Simulation summary

When Sr2ZrTiN4 [P4mm, no. 99] is calculated with DFT (PBEsol), the shear modulus (VRH average) is 50.10 GPa, the Hill Young's modulus E_H is 132.3 GPa, the elastic constant C11 is 173.0 GPa, the elastic constant C12 is 137.7 GPa and the elastic constant C13 is 78.42 GPa.

We ran PET-OMat-S (machine-learned potential) on Sr2Co3Sb4 [P-4m2, no. 115] and found that its shear modulus (VRH average) is 34.54 GPa, its Hill Young's modulus E_H is 87.18 GPa, its elastic constant C11 is 121.1 GPa, its elastic constant C12 is 36.39 GPa, its elastic constant C13 is 39.44 GPa and its elastic constant C33 is 83.57 GPa.